Simulation summary

Crystal & Symmetry & System & Functional & Remark & Result \\
\hline
oxygen interstitial in low-density a-InGaZnO$_4$ with a density of 5.24 g cm⁻³ & - & site with a peroxo bridge for q = 0, linking two Ga (1.94, 1.97 Å) on one O to Zn (1.97 Å) and In (2.34 Å) on the other & DFT (r2SCAN) & a learned potential made the glass; not checked against measurements, and a related check on crystals missed; a single hole may be bound too weakly; one site in one model; includes a lasting rearrangement of the glass & effective electron–electron correlation energy U 0.17 eV \\
intermetallic CsHg & P$\bar{1}$ & relaxed using the r2SCAN functional, a the shortest axis and c the longest & LAK + Boltzmann transport with a constant relaxation time & the same calculation in r2SCAN missed its lab check on Hall coefficients for a constant mean free path; the mean Hall coefficient's sign depends on the scattering that is assumed & direction-averaged ordinary low-field Hall coefficient R$_H$ at 295 K (negative for electrons) -0.934 ×10⁻¹⁰ m³/C \\